First-principles data

We ran PET-OMAD-S (machine-learned potential) on Pt2Pb7Sn in Cm (+1% biaxial strain in the (001) plane) and found that its E_strain is 1.231 meV per atom and its ⟨σ∥⟩ (tension positive) is 0.728 GPa.
When Ni2GeSi in Pmc21 (uniaxial [100] strain of -2.4%) is calculated with r²SCAN (remark: doubtful: it includes the strain energy of another functional's geometry), the E_strain is 1.529 meV per atom.